Simulation summary

Formula	Space group	System	Functional	Calculated band gap [eV]
MoReS3Se	#8	freestanding sheet, 3 monolayers	HSE06+D3(BJ)	0.00